{"formula": "In(10-10) surface", "sg": "P63/mmc", "case": "film thickness 5.8 Å", "xc": "revPBE+D3(BJ)", "surface energy [J/m2]": 0.64, "measured": "In (I4/mmm): mean surface energy 0.674 J/m² (high temperature, near melting point)"}
{"formula": "AuGaAl", "case": "(110) film, about 11 Å thick", "xc": "r2SCAN+rVV10", "calculated band gap [eV]": 0.00}
{"formula": "Zn4SiGe3N8", "sg": "P1", "xc": "PBE", "longitudinal speed of sound in a polycrystal [km/s]": 6.938, "transverse speed of sound in a polycrystal [km/s]": 3.810, "elastic Debye temperature [K]": 551.7}
{"formula": "rutile-type ZrO2(100) surface", "case": "film thickness 4.9 Å", "xc": "r2SCAN", "remark": "doubtful: it includes the strain energy of another functional's geometry", "surface energy [J/m2]": 1.25, "measured": "ZrO2 (monoclinic, P21/c): mean surface energy 1.9 J/m² (surface enthalpy, derived from experimental data)"}
{"formula": "AlGa2N3", "sg": "Imm2", "case": "neutral Al vacancy, 30-atom cell, from the pure elements", "xc": "PBEsol", "formation energy [eV]": 9.37}
{"formula": "Si3Ge2Sn", "sg": "P3m1", "xc": "PBEsol", "lowest optical phonon at the zone centre (negative if imaginary) [cm⁻¹]": 50.12}
{"formula": "Al3BN4", "sg": "Cmc21", "case": "neutral Cu interstitial, 32-atom cell", "xc": "r2SCAN+D3(BJ)", "net spin moment of the cell [μB]": 1, "largest spin moment on one atom [μB]": 0.064}
{"formula": "AlGaN2", "sg": "R-3m", "case": "Ge incorporated on the Ga sublattice, x_Ge = 25%", "xc": "r2SCAN", "lattice constant a [Å]": 2.942, "lattice constant c [Å]": 14.47, "mean distance from the doped site to its 6 nearest neighbours [Å]": 2.137, "change in volume per atom [%]": 2.603}